Formula & Space group & System & expt. & Method & Remark & Result \\
\hline
PtZr3S4Se2Te2 & P1 & - & - & r2SCAN+D3(BJ) & - & computed smallest direct gap 0.804 eV \\
Rb3BAs2 & C2/c & applied [001]–[010] shear of +1.8% & - & r²SCAN & - & static permittivity 8.3 \\
Cu3Au-type Pt3Zn & - & - & - & GGA-PBEsol & without LO-TO splitting & top optical phonon 199 cm⁻¹ \\
Ir5Fe & Cmmm & -1.2% uniaxial strain parallel to [100] & - & DFT-LDA & - & density of states within about 0.4 eV of the Fermi level 1.149 states/eV per atom; largest spin moment on one atom 1.296 μB \\
ZrSc4Mg3 & P4/mmm & - & - & DFT-LDA & - & density of states within about 0.2 eV of the Fermi level 1.285 states/eV per atom \\
AlNiGe & F-43m & +2.4% uniaxial strain parallel to [110] & - & HSE & - & lowest optical phonon at the zone centre (negative if imaginary) 197.8 cm⁻¹ \\
Ti3TaGa2N2 & P3m1 & - & - & GGA-PBEsol & - & energy of formation -1.21 eV per atom \\
Hf2NiIr & Fm-3m & - & - & DFT-LDA & doubtful & mean Fermi velocity 4.419 10⁵ m/s \\
Mg2STe & R3m & applied [1-100]–[0001] shear of +1.5% & - & r²SCAN & without LO-TO splitting & top optical phonon 373 cm⁻¹ \\
AgNaTe & Cmme & - & - & PET-MAD-S 1.6+D3(BJ) (machine-learned potential) & - & bulk modulus 19 GPa \\
CsRbMg2Cl6 & Fm-3m & - & - & AK13 & doubtful & hole mass (harmonic mean over directions) 1.901 m_e \\
β-BeO & - & (110) biaxial strain, ε = +3% & unstrained BeO (bromellite, P63mc): highest zone-centre phonon 1097 cm⁻¹ (Raman) & r²SCAN & without LO-TO splitting & top optical phonon 954 cm⁻¹ \\